When perovskite-phase SrTiO3 with Bi occupying 1 of the Sr sites and Sc occupying 1 of the Ti sites in 8 formula units (one quasi-random cell, stress-free, space group R3) is calculated with r²SCAN+rVV10 (remark: not checked against measurements), the average bond length at the Sc sites is 2.060 angstrom, the minimum bond length around Sc is 2.016 angstrom, the effective coordination number (ECoN) of Sc is 5.9, the maximum displacement of scandium atoms from their ideal sites is 0.13 angstrom and the maximum displacement of oxygen atoms from their ideal sites is 0.35 angstrom.
When an O atom (bonded to 1 In and 2 Ga; 2.60 Å from the defect) at interstitial H (charge -1; as H on metal; nearest metals In at 1.7 Å, In at 3.0 Å, Ga at 3.1 Å, Ga at 3.3 Å and Ga at 3.6 Å) in non-crystalline In–Ga–Zn oxide with [In]:[Ga]:[Zn] = 2:3:1 is calculated with LAK on r²SCAN geometries (remark: such values missed their lab check; a learned potential made the glass; usually not the lowest form at this charge), the ¹⁷O QCC (C_Q) is 5.22 MHz.
We ran PBEsol on r²SCAN geometries on vanadium diffusion by exchange with a vacancy in Re in P6_3/mmc, hexagonal (on the Re sublattice, in a pair with one Re vacancy) (remark: the same calculation in r2SCAN missed its lab check on differences between solutes) and found that its Q with thermal equilibrium vacancies is 4.93 eV and its diffusion activation energy at constant vacancy concentration is 1.44 eV.
When a Zn atom (bonded to 5 O at 1.93 to 2.28 Å) in a-Ga-Zn-O (cation ratio Ga:Zn = 1:1) (pristine, quenched model 5) is calculated with LAK on r²SCAN geometries (remark: such values missed their lab check; a learned potential made the glass), the ⁶⁷Zn quadrupolar coupling constant C_Q is 20.7 MHz.
When the band of the C-C stretch of CH bonded to two C and Hf (mixed with the bend of CH bonded to two C and Hf; C-C stretch of CH3 bonded to C; the 4th highest in wavenumber of 4 such; one mode per cell) at the reacting site after the step O-H* + Hf(MeCp)2Me(OMe) → O-Hf(MeCp)2(OMe)* + CH4 on hydroxylated α-Al2O3(0001) surface with 15.3 bridging OH groups per nm² (computational cell 1.4 nm² in area) is calculated with r²SCAN+rVV10 (remark: the product may have lower forms), the ⟨d⟩ of the stretching bonds is 1.413 angstrom, the longitudinal Cartesian force constant between the bonded atoms is 29.5 eV/Å² and the share of the assigned vibration in the band is 43 %.
We ran DFT-HSE06 on a Si vacancy near the HfO2/Si(001) interface (0.3 Å into the Si from interface 2, the lower (001) face of Si against HfO2, at a site bonded to 2 O + 2 Si, Fermi level at the VBM of Si, against Si) (remark: one site in one model; includes a wider rearrangement of the stack; not converged with the cell's size; not checked against measurements) and found that its E_form(q = -2) is 3.84 eV.
When H in an interstitial position adjacent to Hf-site Ta in ferroelectric orthorhombic HfO2 (charge -1, C1 symmetry, local vibrational mode: the 2nd highest of 3) is calculated with RPBE at r²SCAN's lattice, the harmonic wavenumber is 1428 1/cm.
We ran DFT-HSE06 on N on O's site with added H near the interface of amorphous SiO2 on amorphous InGaZnO4 (model 2) (z = 6.4 Å into amorphous InGaZnO4, with z = 0 at interface 1) (remark: one site in one model; includes a wider rearrangement of the stack; not checked against measurements) and found that its binding energy of H relative to a free H atom (positive if bound), charge state +2 before and after binding is 2.43 eV.
When t-phase HfO2 (P42/nmc) with 12.5% Pr (cation-site basis) and 3.12% compensating O vacancies (O-site basis) (unstressed, disorder represented by a single Hf28Pr4O62 quasirandom cell) is calculated with HSE06 on r²SCAN+rVV10 geometries (remark: the same calculation in r2SCAN+rVV10 missed its lab check; the polar phase is strongly distorted; the tetragonal cell is distorted, and is tetragonal only on average), the energy above the polar orthorhombic phase (Pca2_1) is -9.3 meV per formula unit.
When WF6 adsorbed on zinc-blende ZnS(110), with one H2S for each top Zn, a third of them split into SH and H (coverage 0.82 per nm², intact) is calculated with RPBE-D3//r²SCAN+rVV10 (remark: not checked against measurements), the adsorption energy, defined as E(adsorbate/surface) − E(surface) − E(free adsorbate) is -0.33 eV.
When H-decorated O vacancy near the interface of amorphous ZrO2 on amorphous SiO2 (z = 0.3 Å into amorphous ZrO2, with z = 0 at interface 1) is calculated with DFT-r2SCAN (remark: one site in one model; shallow levels aren't counted; the passivant doesn't stay bonded at the defect; includes a wider rearrangement of the stack; its depth differs with its charge), the lowest-formation-energy charge state with the Fermi level at the valence band edge of amorphous ZrO2 is 3 e and the stable charge q with the Fermi energy at the amorphous ZrO2 conduction-band edge is -1 e.
When a Si atom (bonded to 3 O at 1.64 to 1.69 Å and 1 N at 1.67 Å; bonded to the added N; 0.6 Å into the amorphous SiO2 from the interface) at an O vacancy with added N (charge -1; 0.3 Å into the monoclinic HfO2 from the interface) in a stack of interface model of monoclinic HfO2(001) on a-SiO2 is calculated with r²SCAN ΔSCF on HSE06 geometries (remark: atoms' shifts narrowly missed their lab check; one small model of the interface; the frozen core made Si's shifts 12% too large in test molecules), the silicon 2p binding energy minus its average over the interior of the amorphous SiO2 lacking the defect is -1.73 eV.
We ran DFT-r2SCAN on Al-site C in Al7BN8 in Cm, monoclinic (ordered compound, not a random alloy, Wyckoff site 4b, 4 × N at d_avg = 1.90 Å) and found that its d_min(C–N), q = -3 is 1.29 angstrom and its off-center displacement of C (charge state -3) is 1.91 angstrom.
We ran HSE06 on r²SCAN geometries on an O atom (bonded to 3 Ga; 1.59 Å from the defect) at interstitial H (charge +1; as a hydroxyl; nearest metals Ga at 2.3 Å, Ga at 2.5 Å, Ga at 2.6 Å, Ga at 3.0 Å and Ga at 3.2 Å) in a-In-Ga-O (cation ratio In:Ga = 1:5) (remark: such values missed their lab check; a learned potential made the glass) and found that its ¹⁷O QCC (C_Q) is 2.92 MHz.
We ran optB86b-vdW on r²SCAN geometries on La diffusion by exchange with a vacancy in IrSi in Pnma, orthorhombic (Si sublattice, paired with V_Si, lattice parameters b < a < c) (remark: not checked against measurements; may not be converged with the cell's size; the host rearranges differently round the pair and the lone vacancy; in the lowest pair an atom of Ir has filled the Si vacancy and left its own site empty) and found that its impurity–vacancy binding energy (positive if attractive) is 2.62 eV.
We ran DFT-r2SCAN on an O atom (neighbours Ga at 1.78 Å (which has 4 O), Ga at 1.82 Å (4 O); 2.41 Å from the defect) at interstitial H (charge -1; as H on metal; nearest metals Ga at 1.6 Å, Ga at 1.8 Å, Ga at 2.8 Å, Ga at 2.9 Å and Ga at 3.0 Å) in amorphous-phase Ga2O3 (remark: such values missed their lab check; a learned potential made the glass; usually not the lowest form at this charge) and found that its ¹⁷O QCC (C_Q) is -5.93 MHz and its asymmetry parameter of the nuclear quadrupole interaction is 0.61.
We ran r²SCAN+rVV10 on one HCl molecule in vitreous GeSe2 (one amorphous cell, at the diffusion path's bottleneck, nearest atom 2.19 Å from its center in the gas-free matrix, minimum penetrant–matrix distance H–Se 2.04 Å) (remark: a learned potential made the glass) and found that its jump length across the barrier is 5.2 angstrom, its largest net host-atom displacement for the hop across the barrier is 1.4 angstrom, its single-jump Ea from the less stable side (coarser settings) is 0.02 eV and its ΔE‡ for that one hop from the deeper to the shallower site (coarser settings) is 0.79 eV.
When IrH(PF3)3 + CH4 → IrH2(CH3)(PF3)3 (gas phase, oxidative addition) is calculated with ωB97X-D3(BJ), the entropy change of the reaction at 298 K and 1 bar is -145.3 J/(mol K) and the reaction zero-point energy change ΔE_ZPE is 6.0 kJ mol⁻¹.
We ran HSE06 ΔSCF on r²SCAN+rVV10 geometries on an O atom (in Cl2MoO2; bonded to Mo, and to 2 Si of the surface) of reacted MoO2Cl2 (split into Cl2MoO (on O) and O (on Si)) on Si(111), with one OH on each top Si atom (coverage 0.87 per nm²) (remark: its lab check passed, but had no case like this; an idealized termination; other products may be lower) and found that its O 1s core-level binding energy (CLBE, from the surface's pre-adsorption vacuum level, aligned to one measured peak) is 536.12 eV.
When a Si atom (bonded to 2 N and 2 C) of intact adsorbed SiMe2(NMe2)2 on α-cristobalite SiO2(101) with 4.9 F per nm² (coverage 0.61 per nm²) is calculated with PBEsol ΔSCF on r²SCAN+rVV10 geometries (remark: its lab check passed, but had no case like this), the Si 2p3/2 core-level binding energy (CLBE, from the surface's pre-adsorption vacuum level, aligned to one measured peak) is 107.24 eV and the Si 2p3/2 relative binding energy (substrate line set to zero) is -2.26 eV.
We ran r²SCAN+rVV10 on the (0001) face of 4H-SiC with one H on each top Si atom, after adsorbing 6.1 HF units per nm² (periodic surface cell, 0.98 nm² in area) (remark: a rebuilt layer, which a real surface needn't reach; on the hexagonally stacked one of this polytype's two terraces) and found that its mean Bader charge before the modification, lifted surface C bonded to 1 H of the added atoms is -2.89 e, its mean q_Bader(C) after modification, lifted surface C bonded to 1 added H atoms is -2.16 e, its mean bond length before surface treatment for the retained back bonds to silicon of a lifted surface carbon atom binding 1 added H is 1.879 angstrom and its avg. C–Si backbond length, post-modification (intact bonds only, raised surface C with 1 added H attached) is 1.899 angstrom.
We ran r²SCAN+rVV10 on surface-hydroxylated m-ZrO2(001) having 7.5 bridging hydroxyls (OH) per nm² and then taking up 7.5 HF/nm² (periodic surface cell, 1.07 nm² in area) (remark: a rebuilt layer, which a real surface needn't reach; from a provisional projection) and found that its initial mean ICOHP of intact Zr–O backbonds, surface Zr later bonded to 1 added F is -4.14 eV and its back-bond strength as mean ICOHP after modification, intact Zr–O bonds of surface Zr bonded to 1 added F is -3.82 eV.
We ran harmonic transition-state theory on RPBE//rev-vdW-DF2 on the reaction Mo(CH2CHCH2)Cp(CO)2* → MoCp(CO)2* + CH2CHCH2* on Mo(110) precovered with 11.4 O per nm² (1.75 nm² cell) (remark: the layer rearranges into a higher form than its reference, and a lower one may exist; the layer has a lower arrangement that the search missed; may be too fast, as any rise to the separated fragments isn't counted; the reactant is unbound in this method, so this means little) and found that its base-10 logarithm of the forward reaction rate constant in s⁻¹ at 200 °C is 6.7, its base-10 logarithm of the forward reaction rate constant in s⁻¹ at 300 °C is 7.7 and its base-10 logarithm of the forward reaction rate constant in s⁻¹ at 400 °C is 8.3.
We ran DFT-HSE06 on Mg-site Hg in MgO in Fm-3m, cubic (total spin moment of 1 μB in the -1 charge state and 0 μB in the -2 charge state) (remark: such barriers missed their lab check, and real ones can be far lower) and found that its classical electron capture barrier at charge -1 from the configuration coordinate diagram is 0.04 eV and its activation barrier for capture of an electron at charge -1, Marcus model is 0.04 eV.